When a neutral Ga atom on Al's site in AlN(0001)-2x2 (clean, with Al adatoms) (1.00 nm² supercell) is calculated with HSE06-D3(BJ)//r2SCAN+rVV10 (remark: r2SCAN+rVV10 missed its lab check), the segregation energy from the fifth atomic layer to an adatom's place (negative if favourable) is -2.36 eV, the segregation energy from the fifth atomic layer to the top atomic layer (a site that bears an adatom) (negative if favourable) is -0.79 eV, the segregation energy from the fifth atomic layer to the top atomic layer (a threefold site) (negative if favourable) is -0.3 eV and the segregation energy from the fifth atomic layer to the third atomic layer (negative if favourable) is 0.00 eV.

We ran rev-vdW-DF2//r2SCAN+rVV10 on a neutral Mg atom on Ga's site in Ga-adatom-stabilized clean GaN(0001)-(2×2) surface (1.05 nm² surface cell) (remark: r2SCAN+rVV10 missed its lab check; the polar slab has an unscreened field) and found that its segregation energy from the fifth atomic layer to an adatom's place (negative if favourable) is 0.72 eV, its segregation energy from the fifth atomic layer to the top atomic layer (a site that bears an adatom) (negative if favourable) is -0.36 eV, its segregation energy from the fifth atomic layer to the top atomic layer (a threefold site) (negative if favourable) is -0.57 eV and its segregation energy from the fifth to the third atomic layer (negative if favorable) is -0.18 eV.